Task: estimate the evGW0 from r²SCAN result for Sr2ZnMoO6 (I4/m).
Answer: E_g^dir (evGW₀) 4.43 eV

Task: estimate the evGW0 from r²SCAN result for magnesium germanium phosphide (I-42d).
Answer: E_g^dir (evGW₀) 2.39 eV
Experimentally, MgGeP2 (sphalerite, F-43m) has a band gap of 2.0 eV.